r²SCAN+rVV10 run on substrate-free HfO₂ film 3 cation layers thick, cut parallel to the (210) plane of the antipolar Pbca crystal, orientation given in the axes of a 10.0 × 5.2 × 5.0 Å cell, both faces clean (remark: not checked against measurements; it may have no barrier to the lower form; only metastable) finished: average M–O_2c bond length at the higher-vacuum-level surface = 2.01 Å, Bader charge averaged over O atoms bound to 2 cations on the face of higher vacuum level = -1.28 e, average M–O_3c bond length at the higher-vacuum-level surface = 2.17 Å, Bader charge averaged over O atoms bound to 3 cations on the face of higher vacuum level = -1.33 e
r²SCAN+rVV10 run on freestanding (101)-oriented ZrO₂ thin film 12 cation layers thick, cut from the ferroelectric orthorhombic Pca2_1 phase, polar c axis, 1 O²⁻ moved from the negative face to the positive face per 1×2 surface supercell of 74 Å² (remark: not checked against measurements) finished: mean bond distance from O to its 2 nearest-neighbor cations at the surface the polarization points away from = 2.03 Å, mean QTAIM charge of O coordinated by 2 cations at the negative-polarization surface = -1.28 e, mean bond distance from O to its 3 nearest-neighbor cations at the surface the polarization points away from = 2.14 Å, mean QTAIM charge of O coordinated by 3 cations at the negative-polarization surface = -1.32 e
r²SCAN+rVV10 run on substrate-free Hf₀.₅Zr₀.₅O₂ film 6 cation layers thick, cut parallel to the (001) plane of the antipolar Pbca crystal, indices defined for lattice constants 10.0, 5.2, 5.1 Å, hafnium and zirconium occupying alternate planes, nothing adsorbed (remark: not checked against measurements) finished: average bond length of 2-fold coordinated surface O = 2.00 Å, average Bader charge of 2-fold coordinated surface O = -1.26 e, average bond length of 3-fold coordinated surface O = 2.13 Å, average Bader charge of 3-fold coordinated surface O = -1.32 e, average bond length of 4-fold coordinated surface O = 2.24 Å, average Bader charge of 4-fold coordinated surface O = -1.36 e
r²SCAN+rVV10 run on a free-standing (110) film of 4 cation layers cut from rutile (P42/mnm) TiO2, 2×1 cell, with 2 H2O taken up on each face per 38 Å² cell (remark: not checked against measurements) finished: average bond length of 2-fold coordinated surface O = 1.86 Å, average Bader charge of 2-fold coordinated surface O = -1.11 e, average bond length of 3-fold coordinated surface O = 1.97 Å, average Bader charge of 3-fold coordinated surface O = -1.20 e, mean cation–H₂O bond distance for 1-fold coordinated H₂O at the surface = 2.28 Å, ⟨q_Bader⟩ of μ_1-H₂O at the surface = 0.03 e
r²SCAN+rVV10 run on unsupported 10-cation-layer slab model of the rutile (P42/mnm) GeO₂ (100) surface, no adsorbates (remark: not checked against measurements) finished: average bond length of 2-fold coordinated surface O = 1.81 Å, average Bader charge of 2-fold coordinated surface O = -1.17 e, average bond length of 3-fold coordinated surface O = 1.93 Å, average Bader charge of 3-fold coordinated surface O = -1.27 e
r²SCAN+rVV10 run on free-standing β-Ga₂O₃ (010) slab (C2/m phase) with 5 cation layers, orientation given in the axes of a 12.2 × 3.0 × 5.8 Å cell, both faces clean (remark: not checked against measurements; it may have no barrier to the lower form; only metastable) finished: average M–O_2c bond length at the higher-vacuum-level surface = 1.78 Å, Bader charge averaged over O atoms bound to 2 cations on the face of higher vacuum level = -1.22 e, average M–O_3c bond length at the higher-vacuum-level surface = 1.92 Å, Bader charge averaged over O atoms bound to 3 cations on the face of higher vacuum level = -1.28 e